DFT results

CHOH adsorbed on Ir(211) precovered with 1.6 (EtCp) per nm², 1.82 nm² cell | rev-vdW-DF2 | smallest bond length between C of the adsorbate and Ir of the surface: 2.08 Å | C-H bond length of the adsorbed species: 1.10 Å | C-O bond length of the adsorbed species: 1.37 Å | O-H bond length of the adsorbed species: 0.99 Å